Relaxed structures from a DFT study of a Ga vacancy near the interface of pseudomorphic Al0.25Ga0.75N on GaN(0001)

They can include metastable forms and reference structures, such as a clean host or a free molecule. Learned potentials proposed many of the starting structures, and made any amorphous part.

A periodic cell (Al20Ga139N160, net moment 3 μB), relaxed in HSE06:
319
Lattice="12.7344 0 0 0 11.0283 0 0 0 25.7721" pbc="T T T"
N 3.181 1.838 0.671
N 6.365 1.839 0.716
N 9.549 1.837 0.67
N 12.733 1.84 0.715
N 1.588 4.594 0.716
N 4.774 4.594 0.716
N 7.955 4.593 0.703
N 11.143 4.594 0.714
N 3.181 7.354 0.717
N 6.365 7.352 0.67
N 9.55 7.354 0.715
N 12.733 7.352 0.672
N 1.592 10.108 0.715
N 4.771 10.108 0.716
N 7.959 10.107 0.716
N 11.139 10.108 0.716
Ga 1.595 0.922 1.339
Ga 4.768 0.922 1.339
Ga 7.962 0.921 1.338
Ga 11.136 0.922 1.338
Ga 3.181 3.67 1.339
Ga 6.367 3.677 1.347
Ga 9.547 3.671 1.333
Ga 1.585 6.436 1.34
Ga 4.778 6.436 1.338
Ga 7.952 6.433 1.333
Ga 11.145 6.435 1.338
Ga 6.365 9.184 1.339
Ga 12.733 9.185 1.339
Ga 12.732 3.676 1.351
Ga 3.181 9.19 1.353
Ga 9.549 9.189 1.352
N 1.592 0.92 3.296
N 4.772 0.92 3.296
N 7.959 0.92 3.295
N 11.139 0.92 3.295
N 3.182 3.674 3.296
N 6.366 3.676 3.3
N 9.549 3.674 3.292
N 12.733 3.676 3.303
N 1.588 6.434 3.296
N 4.776 6.434 3.295
N 7.955 6.433 3.292
N 11.143 6.434 3.295
N 3.182 9.19 3.304
N 6.365 9.188 3.295
N 9.549 9.19 3.303
N 12.733 9.188 3.296
Ga 3.182 1.838 3.935
Ga 6.366 1.838 3.93
Ga 9.549 1.839 3.933
Ga 12.733 1.837 3.932
Ga 1.591 4.595 3.932
Ga 4.774 4.595 3.93
Ga 7.959 4.595 3.93
Ga 11.139 4.595 3.93
Ga 3.182 7.351 3.932
Ga 6.366 7.351 3.934
Ga 9.549 7.35 3.93
Ga 12.733 7.352 3.935
Ga 1.589 10.11 3.932
Ga 4.775 10.11 3.932
Ga 7.957 10.11 3.931
Ga 11.142 10.11 3.932
N -0.001 1.838 5.888
N 3.183 1.838 5.89
N 6.366 1.838 5.887
N 9.55 1.838 5.888
N 1.591 4.595 5.888
N 4.774 4.595 5.887
N 7.958 4.595 5.886
N 11.141 4.595 5.887
N -0.001 7.352 5.89
N 3.183 7.352 5.888
N 6.366 7.352 5.889
N 9.55 7.352 5.887
N 1.59 10.11 5.888
N 4.775 10.11 5.888
N 7.958 10.11 5.888
N 11.142 10.109 5.888
Ga 1.59 0.919 6.524
Ga 4.775 0.919 6.524
Ga 7.957 0.919 6.523
Ga 11.142 0.919 6.523
Ga 3.183 3.676 6.524
Ga 6.366 3.676 6.523
Ga 9.55 3.676 6.523
Ga 12.733 3.676 6.523
Ga 1.591 6.433 6.524
Ga 4.774 6.433 6.523
Ga 7.958 6.433 6.523
Ga 11.141 6.433 6.523
Ga -0.001 9.191 6.524
Ga 3.182 9.19 6.524
Ga 6.366 9.19 6.523
Ga 9.55 9.19 6.523
N 1.591 0.919 8.479
N 4.775 0.919 8.479
N 7.958 0.919 8.478
N 11.142 0.919 8.479
N -0.001 3.676 8.481
N 3.183 3.676 8.479
N 6.366 3.676 8.481
N 9.55 3.676 8.478
N 1.591 6.433 8.479
N 4.774 6.433 8.479
N 7.958 6.433 8.478
N 11.142 6.433 8.479
N -0.001 9.191 8.479
N 3.182 9.191 8.481
N 6.366 9.191 8.478
N 9.55 9.19 8.48
Ga -0.001 1.837 9.116
Ga 3.183 1.838 9.113
Ga 6.366 1.837 9.115
Ga 9.55 1.838 9.113
Ga 1.592 4.596 9.115
Ga 4.773 4.596 9.115
Ga 7.959 4.596 9.115
Ga 11.141 4.596 9.115
Ga 0 7.353 9.113
Ga 3.183 7.351 9.115
Ga 6.366 7.352 9.112
Ga 9.55 7.351 9.115
Ga 1.59 10.11 9.117
Ga 4.776 10.11 9.116
Ga 7.957 10.11 9.114
Ga 11.143 10.11 9.115
N 0 1.835 11.072
N 3.183 1.838 11.067
N 6.367 1.835 11.072
N 9.551 1.838 11.066
N 1.594 4.597 11.072
N 4.772 4.596 11.072
N 7.961 4.596 11.072
N 11.14 4.596 11.072
N 0.001 7.353 11.066
N 3.183 7.351 11.072
N 6.367 7.353 11.066
N 9.551 7.35 11.071
N 1.589 10.112 11.073
N 4.777 10.111 11.072
N 7.956 10.11 11.07
N 11.145 10.111 11.072
Ga 1.593 0.921 11.712
Ga 4.772 0.92 11.71
Ga 7.961 0.919 11.708
Ga 11.141 0.92 11.71
Ga 0 3.676 11.698
Ga 3.183 3.674 11.71
Ga 6.367 3.676 11.697
Ga 9.551 3.674 11.708
Ga 1.59 6.435 11.711
Ga 4.776 6.435 11.707
Ga 7.957 6.435 11.708
Ga 11.145 6.435 11.707
Ga 0 9.188 11.711
Ga 3.183 9.191 11.7
Ga 6.367 9.189 11.71
Ga 9.55 9.191 11.698
N 0.001 3.676 13.646
N 6.367 3.676 13.646
N 3.183 9.191 13.648
N 9.55 9.192 13.645
N 1.622 0.938 13.673
N 4.744 0.936 13.67
N 7.989 0.934 13.667
N 11.114 0.936 13.67
N 3.183 3.641 13.67
N 9.551 3.641 13.669
N 1.562 6.451 13.671
N 4.803 6.452 13.666
N 7.929 6.452 13.668
N 11.175 6.452 13.666
N 0 9.157 13.672
N 6.366 9.157 13.67
Ga -0.001 1.841 14.29
Al 3.184 1.839 14.276
Ga 6.368 1.837 14.282
Al 9.55 1.835 14.269
Ga 1.59 4.595 14.289
Ga 4.775 4.597 14.282
Ga 7.959 4.595 14.278
Ga 11.147 4.596 14.282
Al 0.001 7.353 14.273
Ga 3.183 7.355 14.288
Al 6.364 7.353 14.269
Ga 9.553 7.355 14.282
Ga 1.593 10.11 14.289
Ga 4.773 10.109 14.289
Ga 7.96 10.107 14.289
Ga 11.141 10.109 14.289
N 3.186 1.841 16.172
N 9.547 1.833 16.162
N 6.372 1.87 16.236
N 12.732 1.875 16.247
N 1.562 4.579 16.245
N 4.806 4.583 16.236
N 7.933 4.58 16.242
N 11.175 4.582 16.235
N 0.001 7.354 16.169
N 3.183 7.389 16.245
N 6.362 7.351 16.161
N 9.555 7.386 16.235
N 1.621 10.095 16.246
N 4.745 10.093 16.246
N 7.988 10.087 16.247
N 11.111 10.091 16.245
Ga 1.599 0.927 16.85
Ga 7.966 0.92 16.847
Ga 11.132 0.924 16.849
Al 6.374 3.68 16.823
Ga 9.544 3.671 16.832
Al 12.732 3.679 16.845
Ga 1.584 6.438 16.847
Ga 4.782 6.438 16.846
Ga 7.952 6.429 16.831
Ga 11.15 6.438 16.843
Ga 0 9.184 16.847
Al 3.182 9.193 16.844
Ga 6.364 9.178 16.849
Al 9.55 9.186 16.845
Ga 4.772 0.927 16.851
Ga 3.188 3.672 16.851
N 9.729 3.531 18.744
N 6.214 3.587 18.688
N 0.008 3.68 18.738
N 7.922 6.661 18.743
N 3.178 9.192 18.738
N 9.558 9.193 18.739
N 1.625 0.942 18.808
N 4.741 0.935 18.809
N 7.99 0.922 18.808
N 11.117 0.925 18.808
N 3.179 3.645 18.809
N 1.557 6.453 18.806
N 4.794 6.457 18.807
N 11.184 6.457 18.804
N 0.004 9.152 18.806
N 6.353 9.16 18.808
Al 3.186 1.844 19.41
Ga 6.382 1.828 19.43
Al 9.544 1.796 19.428
Ga 12.732 1.849 19.41
Ga 1.586 4.595 19.413
Ga 4.776 4.613 19.43
Ga 11.164 4.613 19.425
Al 0.005 7.356 19.411
Ga 3.173 7.365 19.413
Al 6.326 7.365 19.429
Ga 9.578 7.36 19.426
Ga 1.597 10.111 19.411
Ga 4.758 10.11 19.414
Ga 7.962 10.09 19.412
Ga 11.143 10.099 19.414
N 3.181 1.839 21.302
N 9.55 1.824 21.308
N -0.001 7.352 21.302
N 6.354 7.357 21.308
N 6.363 1.863 21.378
N 12.732 1.876 21.37
N 1.557 4.578 21.372
N 4.795 4.58 21.378
N 11.182 4.581 21.373
N 3.179 7.39 21.372
N 9.557 7.394 21.373
N 1.622 10.091 21.37
N 4.737 10.089 21.372
N 7.989 10.087 21.372
N 11.112 10.088 21.372
N 7.926 4.576 21.546
Ga 1.597 0.924 21.973
Ga 4.759 0.919 21.978
Ga 7.963 0.918 21.984
Ga 11.139 0.919 21.978
Al 0.002 3.675 21.977
Ga 3.175 3.667 21.978
Al 6.341 3.661 21.967
Ga 9.566 3.657 21.955
Ga 1.582 6.438 21.977
Ga 4.776 6.438 21.985
Ga 11.151 6.438 21.983
Ga 7.95 6.456 21.956
Ga 0 9.18 21.976
Al 3.179 9.19 21.977
Ga 6.361 9.186 21.979
Al 9.551 9.193 21.978
N 1.624 0.938 23.931
N 4.736 0.937 23.933
N 7.991 0.937 23.936
N 11.109 0.936 23.933
N 3.179 3.636 23.933
N 9.556 3.632 23.928
N -0.001 3.675 23.87
N 6.355 3.67 23.869
N 1.555 6.452 23.933
N 4.805 6.453 23.937
N 7.923 6.461 23.929
N 11.176 6.453 23.935
N -0.001 9.149 23.933
N 3.18 9.189 23.871
N 6.363 9.152 23.934
N 9.55 9.191 23.87
Ga -0.001 1.843 24.535
Al 3.18 1.837 24.544
Ga 6.363 1.84 24.536
Al 9.55 1.836 24.543
Ga 1.585 4.593 24.536
Ga 4.775 4.592 24.536
Ga 7.953 4.592 24.514
Ga 11.145 4.591 24.534
Al -0.001 7.352 24.546
Ga 3.18 7.358 24.537
Al 6.365 7.353 24.543
Ga 9.549 7.358 24.534
Ga 1.594 10.107 24.535
Ga 4.767 10.106 24.536
Ga 7.962 10.105 24.537
Ga 11.137 10.105 24.536

A periodic cell (Al20Ga139N160, net moment 1 μB), relaxed in HSE06:
319
Lattice="12.7344 0 0 0 11.0283 0 0 0 25.7721" pbc="T T T"
N 3.179 1.836 0.67
N 6.363 1.837 0.715
N 9.547 1.835 0.671
N 12.73 1.838 0.715
N 1.585 4.592 0.715
N 4.772 4.592 0.715
N 7.953 4.592 0.708
N 11.141 4.592 0.717
N 3.179 7.353 0.716
N 6.362 7.35 0.671
N 9.547 7.353 0.717
N 12.73 7.351 0.672
N 1.589 10.107 0.715
N 4.769 10.106 0.715
N 7.957 10.105 0.716
N 11.137 10.106 0.716
Ga 1.593 0.92 1.338
Ga 4.765 0.92 1.338
Ga 7.959 0.919 1.339
Ga 11.134 0.92 1.34
Ga 3.179 3.668 1.338
Ga 6.363 3.674 1.348
Ga 9.545 3.669 1.337
Ga 1.583 6.434 1.34
Ga 4.775 6.434 1.339
Ga 7.949 6.433 1.337
Ga 11.144 6.434 1.341
Ga 6.362 9.183 1.339
Ga 12.731 9.183 1.34
Ga 12.731 3.674 1.353
Ga 3.179 9.188 1.352
Ga 9.547 9.189 1.353
N 1.59 0.919 3.295
N 4.77 0.919 3.294
N 7.957 0.918 3.295
N 11.138 0.919 3.295
N 3.18 3.672 3.295
N 6.364 3.675 3.3
N 9.547 3.673 3.293
N 12.731 3.675 3.304
N 1.587 6.433 3.296
N 4.774 6.433 3.295
N 7.954 6.432 3.293
N 11.141 6.433 3.296
N 3.18 9.189 3.303
N 6.364 9.187 3.295
N 9.548 9.189 3.304
N 12.731 9.187 3.296
Ga 3.18 1.837 3.935
Ga 6.364 1.836 3.931
Ga 9.548 1.837 3.935
Ga 12.732 1.836 3.933
Ga 1.59 4.594 3.932
Ga 4.772 4.594 3.931
Ga 7.957 4.594 3.932
Ga 11.138 4.594 3.932
Ga 3.181 7.35 3.932
Ga 9.547 7.35 3.932
Ga 6.364 7.351 3.935
Ga 12.732 7.351 3.936
Ga 1.588 10.109 3.933
Ga 4.773 10.108 3.932
Ga 7.955 10.108 3.932
Ga 11.141 10.108 3.933
N 3.182 1.837 5.889
N 6.365 1.837 5.886
N 9.549 1.837 5.889
N 12.733 1.837 5.888
N 1.59 4.594 5.888
N 4.773 4.594 5.886
N 7.957 4.594 5.887
N 11.14 4.594 5.888
N 3.182 7.351 5.887
N 6.365 7.351 5.889
N 9.549 7.351 5.888
N 12.732 7.351 5.89
N 1.59 10.109 5.888
N 4.774 10.109 5.887
N 7.957 10.109 5.888
N 11.141 10.109 5.888
Ga 1.59 0.918 6.525
Ga 4.774 0.918 6.524
Ga 7.957 0.918 6.524
Ga 11.141 0.918 6.524
Ga 3.182 3.676 6.524
Ga 6.365 3.675 6.523
Ga 9.549 3.676 6.524
Ga 12.733 3.675 6.524
Ga 1.591 6.432 6.524
Ga 4.773 6.432 6.524
Ga 7.957 6.432 6.524
Ga 11.14 6.432 6.524
Ga 3.182 9.19 6.524
Ga 6.365 9.19 6.524
Ga 9.549 9.19 6.524
Ga 12.733 9.19 6.525
N 1.591 0.919 8.479
N 4.775 0.919 8.478
N 7.958 0.919 8.478
N 11.142 0.919 8.479
N 0 3.676 8.481
N 3.183 3.676 8.478
N 6.366 3.676 8.48
N 9.55 3.676 8.479
N 1.592 6.433 8.478
N 4.774 6.433 8.478
N 7.958 6.433 8.478
N 11.142 6.433 8.479
N 0 9.191 8.479
N 3.183 9.19 8.481
N 6.366 9.19 8.478
N 9.55 9.19 8.48
Ga 0 1.836 9.116
Ga 3.183 1.838 9.114
Ga 6.366 1.837 9.115
Ga 9.55 1.838 9.113
Ga 1.593 4.596 9.116
Ga 4.774 4.595 9.115
Ga 7.959 4.595 9.115
Ga 11.141 4.595 9.116
Ga 0 7.352 9.113
Ga 3.183 7.351 9.116
Ga 6.366 7.352 9.113
Ga 9.55 7.351 9.115
Ga 1.591 10.11 9.117
Ga 4.776 10.11 9.116
Ga 7.957 10.11 9.114
Ga 11.143 10.11 9.115
N 0.002 1.835 11.072
N 3.184 1.839 11.067
N 6.367 1.836 11.07
N 9.552 1.838 11.066
N 1.596 4.597 11.072
N 4.774 4.596 11.07
N 7.962 4.597 11.071
N 11.142 4.596 11.072
N 0.002 7.353 11.066
N 3.184 7.351 11.071
N 6.367 7.353 11.066
N 9.551 7.35 11.071
N 1.59 10.112 11.073
N 4.777 10.112 11.071
N 7.957 10.111 11.069
N 11.146 10.111 11.071
Ga 1.596 0.921 11.713
Ga 4.774 0.922 11.713
Ga 7.96 0.92 11.709
Ga 11.142 0.92 11.709
Ga 0.003 3.676 11.698
Ga 3.185 3.674 11.713
Ga 6.367 3.676 11.698
Ga 9.551 3.674 11.709
Ga 1.591 6.435 11.711
Ga 4.777 6.434 11.709
Ga 7.957 6.435 11.708
Ga 11.147 6.435 11.706
Ga 0.001 9.189 11.711
Ga 3.185 9.191 11.7
Ga 6.367 9.19 11.709
Ga 9.551 9.192 11.696
N 0.005 3.676 13.645
N 6.369 3.677 13.643
N 3.185 9.192 13.648
N 9.552 9.194 13.644
N 1.625 0.939 13.673
N 4.747 0.939 13.671
N 7.989 0.935 13.666
N 11.116 0.936 13.668
N 3.187 3.643 13.671
N 9.553 3.641 13.67
N 1.564 6.451 13.671
N 4.804 6.451 13.666
N 7.929 6.452 13.67
N 11.177 6.453 13.665
N 0.002 9.157 13.671
N 6.367 9.159 13.668
Ga 0.003 1.841 14.288
Al 3.188 1.841 14.279
Ga 6.369 1.843 14.293
Al 9.551 1.833 14.265
Ga 1.596 4.594 14.29
Ga 4.782 4.595 14.294
Ga 7.955 4.593 14.282
Ga 11.15 4.597 14.277
Al 0.004 7.353 14.272
Ga 3.186 7.355 14.288
Al 6.363 7.356 14.265
Ga 9.556 7.357 14.276
Ga 1.596 10.111 14.289
Ga 4.774 10.113 14.29
Ga 7.96 10.11 14.287
Ga 11.143 10.109 14.286
N 3.188 1.842 16.173
N 9.55 1.831 16.157
N 0 1.874 16.246
N 6.375 1.875 16.241
N 1.566 4.578 16.245
N 4.813 4.583 16.241
N 7.934 4.581 16.244
N 11.179 4.583 16.232
N 0.003 7.354 16.168
N 3.184 7.39 16.245
N 6.36 7.355 16.156
N 9.559 7.389 16.231
N 1.623 10.095 16.246
N 4.744 10.096 16.245
N 7.989 10.088 16.245
N 11.113 10.091 16.243
Ga 1.604 0.928 16.849
Ga 7.962 0.923 16.848
Ga 11.134 0.924 16.844
Al 0.003 3.678 16.84
Ga 9.545 3.67 16.805
Ga 1.588 6.436 16.846
Ga 4.782 6.434 16.849
Ga 7.95 6.432 16.8
Ga 11.152 6.438 16.836
Ga 0.002 9.184 16.845
Al 3.184 9.192 16.845
Ga 6.362 9.182 16.844
Al 9.55 9.19 16.839
Ga 4.777 0.932 16.859
Ga 3.197 3.672 16.859
Al 6.375 3.679 16.902
N 9.769 3.51 18.725
N 6.304 3.636 18.731
N 0.006 3.677 18.737
N 7.925 6.72 18.721
N 3.176 9.185 18.739
N 9.555 9.199 18.737
N 1.622 0.939 18.808
N 4.735 0.926 18.813
N 7.985 0.922 18.808
N 11.117 0.925 18.806
N 3.171 3.643 18.813
N 1.554 6.45 18.805
N 4.792 6.452 18.808
N 11.182 6.457 18.803
N 0.002 9.151 18.805
N 6.351 9.161 18.806
Ga 0.001 1.846 19.409
Al 3.188 1.844 19.405
Al 9.539 1.775 19.425
Ga 6.371 1.886 19.404
Ga 1.596 4.592 19.411
Ga 4.825 4.574 19.404
Ga 11.186 4.62 19.428
Al 0.01 7.356 19.409
Ga 3.175 7.355 19.41
Al 6.301 7.376 19.428
Ga 9.598 7.381 19.429
Ga 1.599 10.108 19.409
Ga 4.753 10.116 19.41
Ga 7.953 10.1 19.41
Ga 11.146 10.101 19.411
N 3.177 1.836 21.301
N 9.545 1.824 21.305
N 6.352 7.353 21.306
N 12.729 7.351 21.301
N 6.358 1.858 21.376
N 12.729 1.875 21.37
N 1.552 4.577 21.372
N 4.79 4.577 21.376
N 11.179 4.58 21.374
N 3.176 7.387 21.372
N 9.556 7.393 21.374
N 1.619 10.089 21.37
N 4.733 10.084 21.372
N 7.986 10.084 21.372
N 11.109 10.087 21.37
N 7.927 4.577 21.609
Ga 1.597 0.922 21.972
Ga 4.758 0.916 21.97
Ga 7.951 0.918 21.979
Ga 11.139 0.915 21.977
Al 6.316 3.646 21.967
Ga 9.586 3.641 21.974
Al 0.005 3.673 21.978
Ga 3.174 3.666 21.97
Ga 1.58 6.435 21.976
Ga 4.769 6.428 21.979
Ga 11.152 6.439 21.987
Ga 7.946 6.482 21.975
Ga 0 9.18 21.976
Al 3.176 9.186 21.975
Ga 6.356 9.188 21.977
Al 9.549 9.197 21.979
N 1.62 0.936 23.93
N 4.733 0.934 23.931
N 7.989 0.934 23.934
N 11.105 0.935 23.932
N 3.175 3.634 23.931
N 9.554 3.63 23.935
N 6.354 3.669 23.871
N 12.73 3.674 23.87
N 1.552 6.451 23.933
N 4.803 6.452 23.935
N 7.921 6.46 23.935
N 11.173 6.451 23.937
N 6.361 9.15 23.933
N 12.73 9.148 23.932
N 3.177 9.187 23.87
N 9.547 9.189 23.87
Al 3.178 1.836 24.542
Ga 6.36 1.836 24.534
Al 9.547 1.83 24.546
Ga 12.731 1.84 24.535
Ga 1.584 4.59 24.535
Ga 4.77 4.59 24.534
Ga 7.947 4.588 24.524
Ga 11.147 4.591 24.54
Ga 3.177 7.356 24.535
Al 6.357 7.353 24.546
Ga 9.549 7.358 24.54
Al 12.732 7.351 24.547
Ga 1.592 10.105 24.534
Ga 4.763 10.105 24.534
Ga 7.958 10.103 24.536
Ga 11.136 10.104 24.536

A periodic cell (Al20Ga139N160, charge -1, net moment 2 μB), relaxed in HSE06:
319
Lattice="12.7344 0 0 0 11.0283 0 0 0 25.7721" pbc="T T T"
N 0.001 1.841 0.713
N 3.183 1.839 0.67
N 6.367 1.839 0.716
N 9.551 1.837 0.667
N 1.59 4.595 0.714
N 4.776 4.595 0.717
N 7.957 4.594 0.702
N 11.145 4.594 0.71
N 0 7.352 0.669
N 3.183 7.356 0.716
N 6.366 7.353 0.668
N 9.551 7.354 0.71
N 1.593 10.109 0.714
N 4.772 10.109 0.715
N 7.961 10.108 0.713
N 11.141 10.108 0.713
Ga 1.596 0.922 1.334
Ga 4.77 0.922 1.335
Ga 7.965 0.921 1.332
Ga 11.138 0.922 1.331
Ga 3.182 3.671 1.335
Ga 6.369 3.677 1.342
Ga 9.55 3.671 1.326
Ga 12.733 3.676 1.345
Ga 1.586 6.436 1.334
Ga 4.78 6.438 1.334
Ga 7.954 6.435 1.326
Ga 11.146 6.435 1.33
Ga -0.001 9.185 1.333
Ga 3.182 9.191 1.348
Ga 6.367 9.185 1.333
Ga 9.551 9.189 1.344
N 1.593 0.92 3.293
N 4.772 0.92 3.294
N 7.96 0.92 3.292
N 11.14 0.92 3.291
N -0.001 3.676 3.3
N 3.183 3.674 3.294
N 6.367 3.676 3.298
N 9.55 3.674 3.288
N 1.589 6.434 3.293
N 4.776 6.435 3.293
N 7.956 6.434 3.288
N 11.144 6.434 3.29
N -0.001 9.188 3.292
N 3.183 9.191 3.302
N 6.366 9.188 3.292
N 9.55 9.19 3.299
Ga -0.001 1.837 3.928
Ga 3.183 1.838 3.933
Ga 6.367 1.838 3.927
Ga 9.55 1.839 3.929
Ga 1.591 4.596 3.929
Ga 4.774 4.596 3.927
Ga 7.96 4.596 3.926
Ga 11.14 4.596 3.926
Ga 3.183 7.351 3.929
Ga 6.367 7.352 3.93
Ga 9.55 7.351 3.925
Ga 12.733 7.352 3.931
Ga 1.59 10.11 3.929
Ga 4.776 10.11 3.929
Ga 7.958 10.11 3.927
Ga 11.143 10.11 3.927
N -0.001 1.838 5.884
N 3.183 1.838 5.888
N 6.366 1.838 5.884
N 9.55 1.838 5.885
N 1.591 4.595 5.885
N 4.774 4.595 5.884
N 7.959 4.595 5.883
N 11.141 4.595 5.883
N -0.001 7.352 5.886
N 3.183 7.352 5.885
N 6.367 7.352 5.885
N 9.55 7.352 5.883
N 1.591 10.109 5.885
N 4.775 10.109 5.885
N 7.958 10.109 5.884
N 11.142 10.109 5.884
Ga 1.59 0.919 6.523
Ga 4.775 0.919 6.523
Ga 7.958 0.919 6.522
Ga 11.142 0.919 6.522
Ga 3.183 3.677 6.523
Ga 6.367 3.676 6.522
Ga 9.55 3.676 6.521
Ga 12.733 3.676 6.522
Ga 1.591 6.433 6.523
Ga 4.774 6.433 6.523
Ga 7.959 6.433 6.521
Ga 11.141 6.433 6.522
Ga -0.001 9.191 6.523
Ga 3.183 9.19 6.523
Ga 6.367 9.19 6.522
Ga 9.55 9.19 6.521
N 1.59 0.918 8.477
N 4.774 0.919 8.477
N 7.957 0.919 8.475
N 11.142 0.918 8.475
N 3.182 3.676 8.477
N 6.366 3.676 8.477
N 9.55 3.676 8.474
N 12.733 3.676 8.478
N 1.59 6.433 8.476
N 4.774 6.433 8.476
N 7.958 6.433 8.474
N 11.141 6.433 8.475
N -0.001 9.19 8.476
N 3.182 9.19 8.479
N 6.366 9.19 8.475
N 9.55 9.19 8.476
Ga 3.182 1.838 9.115
Ga 6.367 1.837 9.118
Ga 9.55 1.838 9.114
Ga 12.733 1.837 9.118
Ga 1.591 4.596 9.118
Ga 4.774 4.595 9.118
Ga 7.959 4.596 9.117
Ga 11.14 4.596 9.117
Ga 3.182 7.351 9.117
Ga 6.367 7.352 9.114
Ga 9.55 7.351 9.117
Ga 12.733 7.352 9.116
Ga 1.589 10.11 9.119
Ga 4.776 10.109 9.118
Ga 7.957 10.109 9.117
Ga 11.142 10.11 9.118
N 3.182 1.837 11.065
N 6.366 1.835 11.071
N 9.55 1.837 11.063
N 12.733 1.835 11.07
N 1.592 4.596 11.07
N 4.772 4.596 11.07
N 7.96 4.596 11.067
N 11.139 4.596 11.068
N 3.181 7.35 11.07
N 9.55 7.349 11.068
N 6.367 7.352 11.062
N 12.733 7.352 11.065
N 1.588 10.111 11.072
N 4.777 10.11 11.07
N 7.956 10.109 11.068
N 11.143 10.11 11.07
Ga 1.591 0.921 11.718
Ga 4.772 0.919 11.714
Ga 7.962 0.918 11.714
Ga 11.139 0.92 11.717
Ga 3.181 3.674 11.714
Ga 6.369 3.677 11.705
Ga 9.549 3.674 11.716
Ga 12.731 3.676 11.706
Ga 1.588 6.434 11.716
Ga 4.777 6.436 11.713
Ga 7.957 6.433 11.716
Ga 11.142 6.433 11.717
Ga 3.182 9.19 11.705
Ga 6.367 9.187 11.716
Ga 9.549 9.188 11.705
Ga 12.732 9.187 11.717
N 6.368 3.676 13.648
N 12.732 3.675 13.646
N 3.181 9.191 13.648
N 9.549 9.188 13.645
N 1.62 0.937 13.673
N 4.742 0.935 13.669
N 7.99 0.932 13.666
N 11.111 0.935 13.669
N 3.18 3.641 13.668
N 9.549 3.64 13.665
N 7.928 6.449 13.665
N 11.171 6.45 13.666
N 1.56 6.45 13.671
N 4.803 6.453 13.665
N 6.366 9.155 13.669
N 12.732 9.155 13.671
Al 3.183 1.839 14.281
Ga 6.37 1.835 14.285
Al 9.549 1.84 14.285
Ga 12.729 1.841 14.3
Ga 1.585 4.593 14.296
Ga 4.774 4.597 14.284
Ga 7.965 4.598 14.307
Ga 11.138 4.593 14.304
Al 6.369 7.349 14.284
Ga 3.182 7.354 14.295
Ga 9.547 7.35 14.304
Al 12.729 7.35 14.281
Ga 1.59 10.109 14.296
Ga 4.774 10.106 14.297
Ga 7.961 10.104 14.3
Ga 11.136 10.107 14.299
N 3.184 1.842 16.174
N 9.547 1.831 16.164
N 6.37 1.865 16.233
N 1.561 4.578 16.246
N 4.801 4.584 16.232
N 7.932 4.578 16.247
N 11.172 4.58 16.24
N 0 7.353 16.171
N 3.179 7.39 16.247
N 6.36 7.35 16.163
N 9.553 7.382 16.24
N 1.62 10.096 16.248
N 4.743 10.094 16.247
N 7.988 10.083 16.249
N 11.111 10.089 16.247
N 12.731 1.874 16.25
Al 6.381 3.683 16.797
Al 3.182 9.194 16.848
Ga 1.596 0.929 16.856
Ga 4.773 0.925 16.853
Ga 7.975 0.919 16.853
Ga 11.124 0.925 16.865
Ga 3.185 3.675 16.853
Ga 9.54 3.668 16.929
Al 12.723 3.681 16.858
Ga 1.58 6.439 16.853
Ga 4.788 6.444 16.85
Ga 7.948 6.425 16.93
Ga 11.141 6.432 16.858
Ga 6.368 9.169 16.863
Al 9.55 9.176 16.859
Ga 12.73 9.18 16.855
N 6.163 3.558 18.666
N 0.027 3.683 18.745
N 3.176 9.198 18.74
N 9.571 9.198 18.746
N 1.63 0.944 18.813
N 4.74 0.944 18.811
N 8.001 0.92 18.811
N 11.134 0.9 18.818
N 9.669 3.542 18.792
N 3.187 3.652 18.812
N 1.561 6.457 18.811
N 4.795 6.471 18.809
N 11.179 6.451 18.811
N 7.901 6.596 18.792
N 0.012 9.143 18.811
N 6.338 9.185 18.817
Ga 6.398 1.805 19.427
Al 9.569 1.844 19.4
Al 3.187 1.85 19.409
Ga 12.726 1.856 19.402
Ga 1.581 4.598 19.41
Ga 4.767 4.639 19.429
Ga 11.103 4.574 19.391
Ga 9.514 7.323 19.391
Al 12.726 7.343 19.408
Ga 3.178 7.371 19.41
Al 6.384 7.361 19.401
Ga 1.594 10.111 19.409
Ga 4.759 10.115 19.411
Ga 7.973 10.084 19.401
Ga 11.144 10.09 19.412
N 3.185 1.844 21.304
N 9.559 1.817 21.308
N 0.003 7.351 21.305
N 6.351 7.367 21.309
N 0.003 1.878 21.372
N 6.367 1.865 21.378
N 1.563 4.582 21.375
N 4.8 4.585 21.379
N 11.188 4.58 21.372
N 3.181 7.394 21.375
N 9.56 7.396 21.373
N 1.624 10.094 21.374
N 4.734 10.096 21.377
N 7.991 10.087 21.374
N 11.119 10.085 21.379
N 7.925 4.575 21.617
Ga 9.591 3.645 21.937
Ga 7.952 6.482 21.938
Ga 1.597 0.926 21.967
Ga 4.761 0.92 21.973
Ga 7.976 0.917 21.972
Ga 11.144 0.915 21.967
Al 6.322 3.65 21.981
Al 0.002 3.679 21.966
Ga 3.175 3.671 21.973
Ga 1.583 6.44 21.971
Ga 4.783 6.449 21.976
Ga 11.147 6.435 21.962
Ga 0.002 9.178 21.971
Al 3.18 9.193 21.974
Ga 6.363 9.191 21.968
Al 9.556 9.189 21.966
N 1.628 0.94 23.931
N 4.739 0.939 23.934
N 7.993 0.938 23.935
N 11.113 0.937 23.933
N 3.182 3.638 23.934
N 9.558 3.631 23.926
N 0.003 3.676 23.868
N 6.355 3.67 23.878
N 1.558 6.454 23.934
N 4.807 6.455 23.937
N 7.923 6.462 23.927
N 11.178 6.454 23.931
N 0.002 9.15 23.934
N 3.182 9.191 23.872
N 6.364 9.155 23.934
N 9.552 9.192 23.869
Ga 0.001 1.844 24.526
Al 3.183 1.839 24.54
Ga 6.368 1.837 24.533
Al 9.554 1.837 24.534
Ga 1.585 4.594 24.529
Ga 4.774 4.597 24.534
Ga 7.959 4.595 24.508
Ga 11.147 4.593 24.521
Al -0.001 7.351 24.538
Ga 3.181 7.359 24.531
Al 6.367 7.355 24.536
Ga 9.552 7.357 24.521
Ga 1.595 10.108 24.529
Ga 4.77 10.107 24.53
Ga 7.964 10.105 24.527
Ga 11.139 10.106 24.526
